Simulation summary

In5Te (Cm) / r²SCAN / small-sphere absorption in water over the 400–700 nm range: 11 μm²/μm³ / small-sphere absorption in water over the 700–1350 nm range: 2.8 μm²/μm³
CuPtNi (P4/nmm) / r²SCAN (remark: metallic, and in good metals electrons carry most of the heat) / Pugh's ratio B/G: 2.81 / longitudinal speed of sound: 4.71 km s⁻¹ / transverse speed of sound: 2.31 km s⁻¹ / mean sound velocity vm: 2.60 km s⁻¹ / Debye temperature: 333 K / glass limit of κ_lat: 0.96 W m⁻¹ K⁻¹
Mo2SmTlO8 (P4/nnc) / r²SCAN / volume: 15.5 Å^3/atom
Pd5AuSe8 (F-43m) / r²SCAN / λ_dip (reflectance): 510 nm / reflectance at the local minimum of the reflection spectrum: 50 %
Y2B4C (Immm) / r²SCAN / free-carrier plasma energy without interband screening: 4.39 eV / minimum Drude plasma frequency over polarization directions: 3.72 eV / first (lowest) plasmon energy: 18.00 eV / −Re(ε)/Im(ε) at a wavelength of 633 nm: 0.11 / solar absorptance αs (opaque): 50 % / light transmittance τv of a 10 nm layer: 42 %
Ga2RhRuLa (I-4m2) / r²SCAN / lanthanum 5d density of states at the Fermi energy per eV per lanthanum atom: 0.55 / lanthanum 4f density of states at the Fermi energy per eV per lanthanum atom: 0.040 / ruthenium 4d density of states at the Fermi energy per eV per ruthenium atom: 0.38 / rhodium 4d density of states at the Fermi energy per eV per rhodium atom: 0.13 / gallium 4s density of states at the Fermi energy per eV per gallium atom: 0.021 / gallium 4p density of states at the Fermi energy per eV per gallium atom: 0.21
CeBaLiSe3 (Cmcm) / HSE06 / computed band gap: 2.47 eV
Pt12Y2Si7 (P-3) / r²SCAN / free-carrier plasma energy without interband screening: 2.37 eV / minimum Drude plasma frequency over polarization directions: 1.92 eV / first (lowest) plasmon energy: 19.12 eV / −Re(ε)/Im(ε) at a wavelength of 633 nm: 0.07 / solar absorptance αs (opaque): 45 % / light transmittance τv of a 10 nm layer: 30 %
Sn2Y (Cmcm) / r²SCAN / nearest-neighbour Sn–Sn distance: 2.95 Å / NN Y–Sn separation: 3.15 Å
Cs2PaTe3O12 (R-3m) / r²SCAN / density of states at the Fermi level: 0.082 per eV per atom
AgRbCs2Br5 (Cmc2_1) / r²SCAN+rVV10 / mean Bader basin volume V_Bader of Cs: 38.1 Å3 / mean Bader basin volume V_Bader of Rb: 28.7 Å3 / mean Bader basin volume V_Bader of Ag: 19.0 Å3 / mean Bader basin volume V_Bader of Br: 39.8 Å3
Ti2PuO6 (C2/m) / r²SCAN / magnetic polarization J: 0.42 T
MgNi2WO6 (R3) / r²SCAN+U / TN: 23 K / mean-field estimate of the ordering temperature: 40 K / Weiss temperature: -50 K / bandwidth of spin-wave excitations: 12 meV / maximum magnon velocity: 0.90 km s⁻¹ / smallest spin wave velocity: 0.29 km s⁻¹
Ga2PtPdTi2 (P-6m2) / r²SCAN / magnitude of the spin contribution to the titanium magnetic moment in the presence of SOC: 0.47 μB
Cd2Cs3Br5Cl2 (I4/mmm) / HSE06 / computed Eg (direct): 3.22 eV / computed band gap with SOC: 2.70 eV / computed SOC-corrected minimum direct gap: 3.03 eV
Ag4Mg2Sr (I4/mmm) / r²SCAN (remark: metallic, and in good metals electrons carry most of the heat) / κe (Wiedemann–Franz, 300 K): 67 W m⁻¹ K⁻¹ / Pugh's ratio B/G: 2.60 / longitudinal speed of sound: 3.70 km s⁻¹ / transverse speed of sound: 1.87 km s⁻¹ / mean sound velocity vm: 2.09 km s⁻¹ / Debye temperature: 225 K / glass limit of κ_lat: 0.54 W m⁻¹ K⁻¹
Th3Ce5N8 (R-3m) / r²SCAN / formation energy: -1.73 eV atom⁻¹
YAu8 (I4/mmm) / r²SCAN / plasma energy ħω_p: 5.22 eV / square root of the mean-square Fermi velocity: 7.71 ×10⁵ m/s / resistivity–mean free path product (ρλ): 14.8 ×10⁻¹⁶ Ω m² / min. plasma freq.: 4.73 eV / largest intraband plasma frequency: 6.09 eV / ρ0λ along the best axis: 11.7 ×10⁻¹⁶ Ω m²
LiCl2 (P-1) / r²SCAN+rVV10 / conduction-band effective mass: 2.00 m0
Ba2Pt4Ga3Bi (P-4m2) / r²SCAN / Ba-site Vzz: 3.08 ×10²¹ V/m² / asymmetry parameter of the electric field gradient at Ba: 0.31 / magnitude of the Ba quadrupole coupling constant: 17.6 MHz / highest ν_NQR(Ba): 8.93 MHz / Bi-site Vzz: -27.6 ×10²¹ V/m² / asymmetry parameter of the electric field gradient at Bi: 0.00
C16H26N2S2 (P-1) / r²SCAN+rVV10 / magnitude of the S quadrupole coupling constant: 29.7 MHz / highest ν_NQR(S): 16.4 MHz
α-CuNa2P2O7 / r²SCAN / magnetic moment at the Cu site: 0.70 μB
Cu2Na3O4 (P2_1/c) / r²SCAN / hole mass along the b-axis: 2.1 m0
VMg6CaO8 (P4/mmm) / r²SCAN+U / magnitude of the V quadrupole coupling constant: 0.280 MHz / highest ν_NQR(V): 0.060 MHz